DFT results

With r2SCAN+D3(BJ), we obtain for Sc4Ga3Si5 (Cm) (remark: doubtful) a mixing energy relative to ScSi₂ and ScGa₂ in the Cmcm structure of 36.43 meV/atom.